Compound & Symmetry & Theory & Result \\
\hline
triclinic Au8ZnGa2 & P-1, #2 & r2SCAN & formation energy -0.13 eV per atom \\
rhombohedral NbCo4Ga3 & R-3m, #166 & r2SCAN & absorption of a small sphere in water (400 to 700 nm) 9.7 μm²/μm³; absorption of a small sphere in water (700 to 1350 nm) 3.9 μm²/μm³ \\
monoclinic Y4BCl5 & C2/m, #12 & r2SCAN+rVV10 & field gradient Vzz (B) -0.11 ×10²¹ V/m²; field gradient's asymmetry (B) 0.57; quadrupole coupling size (B) 0.108 MHz; highest NQR line (B) 0.057 MHz \\
BaNi2Ga2 & Fddd & r2SCAN & interband ε2 (3 eV) 7.5; interband ε2 (5 eV) 5.6 \\
orthorhombic CuCrRhSe4 & Imma, #74 & r2SCAN & electrons per atom (filled shells, Cu 3d) 9.6; band centre from the Fermi level (filled shells, Cu 3d) -2.42 eV; electrons per atom (filled shells, Cr 3d) 4.8; band centre from the Fermi level (filled shells, Cr 3d) -2.19 eV; electrons per atom (filled shells, Rh 4d) 7.9; band centre from the Fermi level (filled shells, Rh 4d) -2.56 eV \\
orthorhombic Sc4Ni3Si & Pmm2, #25 & r2SCAN & reflectance (450 nm) 46 %; reflectance (550 nm) 54 %; reflectance (633 nm) 56 %; reflectance (650 nm) 57 % \\
rhombohedral LiNbBr6 & R-3, #148 & r2SCAN+rVV10 & quadrupole coupling size (Nb) 2.02 MHz; highest NQR line (Nb) 0.336 MHz; field gradient Vzz (Br) 19.0 ×10²¹ V/m²; field gradient's asymmetry (Br) 0.07; quadrupole coupling size (Br) 142 MHz; highest NQR line (Br) 71.0 MHz \\
Ag2HgSnS4 & Pmn21 & r2SCAN+rVV10 & hole mass (along a) 0.31 m_e; hole mass (along c) 1.8 m_e; hole mass (along b) 2.0 m_e \\